r2SCAN+rVV10//rev-vdW-DF2 run on conversion of the ring species cyclo[CH(CH2CH3)CH2CH2CH2CH2]* to cyclo[C(CH2CH3)CH2CH2CH2CH2]* with release of H* onto Rh(100) (remark: not checked against measurements) finished: reaction energy at infinite separation of the adsorbed species = -0.09 eV
r2SCAN+rVV10//rev-vdW-DF2 run on the reaction cyclo[C(CH3)(SiH2)CHCHCHCH]* → (MeCp)* + SiH2* on Si-terminated ZrSi2(021) (axes c < a < b) (remark: not checked against measurements) finished: reaction energy at infinite separation of the adsorbed species = -0.46 eV
optB88-vdW//rev-vdW-DF2 run on the reaction HI* → H* + I* on Ir(111) precovered with 7.8 Cl per nm², 1.03 nm² cell (remark: not checked against measurements; the layer rearranges into a higher form than its reference, and a lower one may exist; the search may have missed a lower arrangement of the layer) finished: reaction energy at infinite separation of the adsorbed species = -0.76 eV
RPBE//rev-vdW-DF2 run on the reaction CH3NC* → CH2NC* + H* on Ni-terminated δ-Ni2Si(100) (axes b < a < c) precovered with 15.3 Si per nm², 1.05 nm² cell (remark: not checked against measurements) finished: reaction energy at infinite separation of the adsorbed species = 0.08 eV
HSE06-D3(BJ)//r2SCAN+rVV10 with a CCSD(T) cluster correction run on Si(111):OH (one OH bound to each first-layer Si), etch step (*Si)3Si(OH) + HCl(g) → (*Si)2SiCl(OH) + *SiH (HCl breaking the Si-Si back bond), 1.15 nm² supercell (remark: not checked against measurements) finished: E(product) − E(separated reactants) = -0.07 eV
r2SCAN+rVV10//rev-vdW-DF2 run on reaction Ru(EtCp)(dmpd)* → Ru(dmpd)* + (EtCp)* on Ru(10-11), dmpd: 2,4-dimethylpentadienyl (remark: this method puts whole depositions too far uphill) finished: reaction energy at infinite separation of the adsorbed species = -3.73 eV
r2SCAN+rVV10//rev-vdW-DF2 run on Pt(CH3)2(CO)2* + O* -> Pt(CH3)2(CO)* + CO2* on Pt (111) (remark: this method puts whole depositions too far uphill) finished: reaction energy at infinite separation of the adsorbed species = -0.21 eV
RPBE//rev-vdW-DF2 run on breakdown of CH3N(CH)CH already adsorbed on Al/Ru-terminated RuAl(110) into CH3NCH* and CH* (remark: not checked against measurements) finished: reaction energy at infinite separation of the adsorbed species = -0.89 eV